With r²SCAN+SOC, we obtain for AuScSnTe₃ (#11) (remark: The undoped crystal's own electrons and holes change the coefficient by 10 μV/K or more up to 10¹⁹ per cm³ at 600 K and up to 10²⁰ at 900 K, and the second set's often at heavier doping and lower temperature too. Those values hang on the gap, and on giving electrons and holes the same relaxation time. r2SCAN usually makes a gap too narrow. HSE06 gives these bands a gap of 0.54 eV) a undoped carriers of each sign (300 K) of 8.6e+16 per cm³, a undoped carriers of each sign (600 K) of 5e+18 per cm³ and a undoped carriers of each sign (900 K) of 2.8e+19 per cm³. Calculations on valence-band holes in chalcopyrite silver aluminium selenide (#122) with PBEsol on HSE06 bands+SOC (remark: Along at least one direction, the mobility isn't converged) yield a conductivity mass at 300 K (a) of 1.0 m_e and a conductivity mass at 300 K (c) of 0.74 m_e. With HSE06+SOC, we obtain for valence-band holes in AuOF (#148) (remark: The holes are so heavy that they may hop rather than move in bands, which the calculation assumes) a Seebeck coefficient at 600 K (doping 1e+18 per cm³) of 786 μV/K, a Seebeck coefficient at 600 K (doping 1e+19 per cm³) of 587 μV/K, a Seebeck coefficient at 600 K (doping 1e+20 per cm³) of 389 μV/K and a Seebeck coefficient at 600 K (doping 1e+21 per cm³) of 190 μV/K. With r²SCAN+rVV10 and r²SCAN, we obtain for ScSb₃Te₆ (#166) a strongest Raman line of 123 cm-1, a strongest Raman line percent of area of 27, a strongest Raman line efficiency of 150000 ×10⁻⁹ per cm per sr, a total Raman efficiency of 540000 ×10⁻⁹ per cm per sr and a mean electronic permittivity of 21.27. Calculations on Li₂SnF₆ (lithium hexafluorostannate) (#136) with r2SCAN meta-GGA yield a formation energy of -2.98 eV/atom. With r²SCAN+rVV10, we obtain for CuSn₂As₃ (#9) (absolute temperature 300 K) a frequency below which heat is carried (50%) of 36 cm-1 and a frequency below which heat is carried (90%) of 80 cm-1. Calculations on ScGaAl₂O₆ (#15) with r2SCAN meta-GGA yield an isochoric specific heat at 298 K of 0.651 J/(g K). Calculations on conduction electrons in zinc aluminate spinel with r²SCAN+SOC yield a Seebeck coefficient at 900 K (doping 1e+18 per cm³) of -511 μV/K, a Seebeck coefficient at 900 K (doping 1e+19 per cm³) of -315 μV/K and a Seebeck coefficient at 900 K (doping 1e+20 per cm³) of -138 μV/K. With r²SCAN+SOC, we obtain for valence-band holes in LiLaGe₂ (#62) (remark: The undoped crystal's own electrons and holes change the coefficient by 10 μV/K or more up to 10²¹ per cm³ at 300 K, up to 10²¹ at 600 K and up to 10²¹ at 900 K, and the second set's often at heavier doping and lower temperature too. Those values, of which some even have their sign reversed, hang on the overlap, and on giving electrons and holes the same relaxation time. r2SCAN can close a real gap. HSE06 gives these bands no gap) a highest power factor over relaxation time (300 K) of 0.50 ×10¹⁰ W/(m K² s) and a highest power factor over relaxation time (600 K) of 0.21 ×10¹⁰ W/(m K² s). Calculations on double perovskite NaGdMgWO₆ (absolute temperature 300 K) with r2SCAN meta-GGA yield a lattice thermal conductivity within one 100 nm grain (a) of 2.7 W/(m K), a lattice thermal conductivity within one 100 nm grain (b) of 2.9 W/(m K) and a lattice thermal conductivity within one 100 nm grain (c) of 2.3 W/(m K). Calculations on Cu₂MnSiTe₄ (#121) with r²SCAN+rVV10 and PBEsol+U yield an electronic permittivity of 11.7, an ionic permittivity of 1.25, a refractive index of 3.42, a birefringence of 0.185, a reflectance below the gap of 0.300 and an electronic polarisability of 40.0 Å³ per formula unit. With r2SCAN meta-GGA, we obtain for double perovskite barium indium tantalate (absolute temperature 600 K) a lattice thermal conductivity of 3.2 W/(m K), an isotopically pure lattice thermal conductivity of 3.2 W/(m K), a lattice thermal conductivity in 100 nm grains of 2.8 W/(m K), a lattice thermal diffusivity of 1.2 mm²/s, an isochoric heat capacity of 2.74 MJ/(m³ K) and a heat capacity weighted anharmonic linewidth percent of frequency of 5.2.